Simulation summary

| Compound | Symmetry | Case | Method | Remark | Result |
|---|---|---|---|---|---|
| Cd<sub>2</sub>Cu<sub>2</sub>Ba<sub>2</sub>S<sub>5</sub> | C2/m | - | hybrid DFT (HSE06) | - | cell volume per atom 23 Å³ per atom |
| Ta<sub>2</sub>Te<sub>9</sub> | C2/c | - | DFT (LDA) | - | computed VBM–CBM gap 0.2 eV |
| Mo2TiSi2C5 | P3m1 | - | rSCAN | - | N(E) within ~0.2 eV of E<sub>F</sub> 0.524 states/eV per atom |
| 3C-SiC | F-43m | - | DFT (LDA) | - | energy relative to the P63mc phase 1.10 meV atom⁻¹ |
| Sc4Ru2NiGa | R-3m | - | DFT-PBEsol | - | E<sub>form</sub> -0.6 eV per atom |
| CaB<sub>2</sub>F<sub>8</sub> | P-3m1 | (0001) biaxial strain, ε = -0.8% | rev-vdW-DF2 | doubtful | hole conductivity effective mass (directional harmonic mean) 6.719 m0 |
| D019 Ti3In | P63/mmc | - | DFT (r2SCAN) | - | optical reflectivity at a wavelength of 589 nm 51.99 %; n(589 nm) 2.975; imaginary refractive index (589 nm) 2.998; n(193 nm) 2.009; imaginary refractive index (193 nm) 2.149 |
| ZnPb<sub>3</sub>S<sub>2</sub>Se<sub>2</sub> | P3m1 | - | DFT-PBEsol | without LO-TO splitting | ω<sub>max</sub>(Γ) 269 cm^-1 |